* BeSnF6 [P21/c]: r²SCAN+rVV10 formation energy from the elements -2.95 eV atom⁻¹
* monoclinic NbO2I [C2/c], without spin polarization: r²SCAN+rVV10 formation energy from the elements -2.23 eV atom⁻¹
* cubic NiLiSb [F-43m]: r2SCAN spectrally averaged (700–1350 nm) volume-normalised absorption of a small nanosphere in water 5.0 μm² per μm³, spectrally averaged (400–700 nm) volume-normalised absorption of a small nanosphere in water 39.4 μm² per μm³
* cubic AlCsSiO4 [F-43m]: HSE06 magnetic moment per atom 0.00 μB per atom
* monoclinic RbK2TeO3F [Cm]: r2SCAN crystallographic density Dx 3.63 g/cm^3, energy above the convex hull of competing phases 3 meV atom⁻¹, E_coh 3.71 eV atom⁻¹
* monoclinic Ru5Ni15Ti3P6 [Cm]: PBEsol mean atomic volume 11.9 Å3/atom
* Co2GaAl [Fm-3m]: r2SCAN magnetic moment per atom 0.00 μB per atom
* NaBiO2 [C2/c]: r²SCAN, averaged at 300 K average hole effective mass 0.84 m₀
* monoclinic BeMgB2O5 [P21/c]: r2SCAN formation energy from the elements -2.77 eV atom⁻¹
* monoclinic SbAsO4 [P21/m]: the Bethe-Salpeter equation (on r²SCAN's bands) total oscillator strength per unit volume of the lowest-energy bright exciton 5.09 per nm³, singlet–triplet exchange splitting of the lowest exciton 438.1 meV, lowest bright exciton oscillator strength for optimally polarised light 15.3 per nm³, BSE-calculated electron–hole binding energy of the lowest-lying spin-singlet exciton 0.726 eV, splitting between the lowest singlet and the lowest bright exciton 0.000 meV
* rhombohedral La2GeSiTe [R3m]: r²SCAN+rVV10 mean atomic volume 27.1 Å3/atom
* monoclinic Pb2Cs3F7 [C2/c]: r2SCAN crystallographic density Dx 5.54 g/cm^3, energy above the convex hull of competing phases 5 meV atom⁻¹, E_coh 3.88 eV atom⁻¹
* perovskite TiNdO2N: r2SCAN crystallographic density Dx 6.63 g/cm^3
* tetragonal Rb2TeI2Cl4 [I4/m]: r2SCAN ε∞ 3.80
* HgAsO3 [P-31m]: r²SCAN+rVV10 DOS effective mass of electrons mde 0.23 m₀, effective electron mass mn* in the direction of lowest mass 0.15 m₀, electron effective mass in the heaviest direction 0.29 m₀, interband spacing to the next-higher band at the electron band edge 3.73 eV, m*_DOS,h 1.59 m₀, mh* along the lightest direction 0.37 m₀
* orthorhombic ScSbO4 [Cmmm], temperature: 300: Boltzmann equation in PET-MAD, on a structure that the potential relaxed and DFT didn't relative coherence contribution to the lattice thermal conductivity at 300 K (BTE, machine-learned potential) 1 %, fractional four-phonon scattering rate Γ4/Γ_tot of heat-carrying phonons at 300 K from the Boltzmann transport equation (BTE) using an ML interatomic potential 4 %, cutoff MFP giving half of the total lattice thermal conductivity at 300 K by the BTE with a machine-learned force field 57.1 nm
* Rb10Cu7Hg5Te20 [P-4m2]: r²SCAN, from the Fermi surface ⟨ωp⟩ 3.86 eV
* rhombohedral KCdN3O6 [R3]: r2SCAN magnetic moment per atom 0.00 μB per atom
* orthorhombic SnZnPt [Pnma]: r²SCAN+rVV10, for the best-conducting or the mean polarisation ħω_p of the lowest plasmon (most conductive polarisation or polarisation average) 15.93 eV
* hexagonal PbCuLa [P63mc]: r2SCAN mean atomic volume 25.4 Å3/atom
* cubic calcium zirconium hexafluoride, compare: mixture: LDA against the same mixture LDA decomposition energy (compound minus competing-phase mixture) 77 meV atom⁻¹
* monoclinic monocalcium dialuminate (CaAl4O7) [C2/c]: DD-r²SCANH calculated bandgap energy 8.07 eV
* monoclinic LaLiCs2I6 [C2/m]: r²SCAN+rVV10 formation energy from the elements -1.70 eV atom⁻¹
* YAlC [Cmcm]: r2SCAN r2SCAN resistivity of a square wire of width 8 nm at 300 K 40.4 μΩ·cm